Computed values

- ZnInGaO4 in R3m, Au on In's site, ordered model, neutral: HSE06 (partly with r2SCAN force constants) + T-matrix (remark: not checked against measurements; the real, disordered material conducts heat much less well) minimum resonant phonon-scattering frequency, sharp or broad, from the phase shifts δ(ω) 3.2 THz
- α-Al2O3, S_O, q = +4, S displaced from the lattice site on relaxation, similar to a vacancy–interstitial complex: PBEsol (partly with r2SCAN force constants) + T-matrix (remark: not checked against measurements; the defect's scattering is probably a little low; a charged defect's resonance can depend on the cell's size) minimum resonant phonon-scattering frequency, sharp or broad, from the phase shifts δ(ω) 3.5 THz